First-principles data

Within DFT-r2SCAN, an ordered alloy with Cr on 1 of 16 W sites in W (space group Im-3m) (neutral W15Cr cell of symmetry Pm-3m) is found to have an average lattice constant a (per host unit cell) of 3.151 Å.